Within a collision-limit estimate on PBE0-D3(BJ), the gas-phase reaction Ga(acac)3 → Ga(acac)2 + acac (acac: acetylacetonato) (remark: not checked against measurements) is found to have a log10(k∞,max/s⁻¹) at 200 °C of -20.7, a log10(k∞,max/s⁻¹) at 300 °C of -13.4 and a log10(k∞,max/s⁻¹) at 400 °C of -8.3. the gas-phase reaction MgF2 → MgF + F was studied in a collision-limit estimate on ωB97M(2)//PBE0-D3(BJ) (remark: not checked against measurements), where its log10(k∞,max/s⁻¹) at 200 °C equals -44.9, its log10(k∞,max/s⁻¹) at 300 °C equals -34.1 and its log10(k∞,max/s⁻¹) at 400 °C equals -26.5. Within a collision-limit estimate on ωB97M(2)//PBE0-D3(BJ), the gas-phase reaction Pt(hfac)2 → Pt(hfac) + hfac (hfac: hexafluoroacetylacetonato) (remark: not checked against measurements) is found to have a log10(k∞,max/s⁻¹) at 200 °C of -31.2, a log10(k∞,max/s⁻¹) at 300 °C of -21.7 and a log10(k∞,max/s⁻¹) at 400 °C of -15.1. the gas-phase reaction HfF(OMe)3 → HfF(OMe)2 + OMe was studied in a collision-limit estimate on r2SCAN-D4//PBE0-D3(BJ) (remark: not checked against measurements), where its log10(k∞,max/s⁻¹) at 200 °C equals -31.3, its log10(k∞,max/s⁻¹) at 300 °C equals -22.3 and its log10(k∞,max/s⁻¹) at 400 °C equals -15.9.